r2SCAN gives LiBaAs (#63) a theoretical density of 3.857 g/cm3, a mean nearest-neighbour (NN) spacing of 2.709 Å, an a of 4.866 Å, a b of 15.84 Å, a cell parameter along the c axis of 4.898 Å and an average nearest-neighbor distance around Li (CN = 4) of 2.436 Å.
r2SCAN predicts that Nb5Pd (P4/mmm) has a theoretical density of 9.009 g/cm3, a mean nearest-neighbour (NN) spacing of 2.820 Å, an a of 3.311 Å, a cell parameter along the c axis of 9.598 Å and an average nearest-neighbor distance around Nb (CN = 8) of 2.835 Å.
r2SCAN gives Al4Rh (#87) a theoretical density of 4.809 g/cm3, a mean nearest-neighbour (NN) spacing of 2.696 Å, an a of 6.155 Å, a cell parameter along the c axis of 3.843 Å and an average nearest-neighbor distance around Al (CN = 12) of 2.743 Å.
r2SCAN gives Rh2MoTa (#123) ((4+4) SL) a theoretical density of 13.28 g/cm3, a mean nearest-neighbour (NN) spacing of 2.754 Å, an a of 2.792 Å, a cell parameter along the c axis of 30.97 Å, an average nearest-neighbor distance around Ta (CN = 12) of 2.788 Å and an average nearest-neighbor distance around Mo (CN = 12) of 2.760 Å.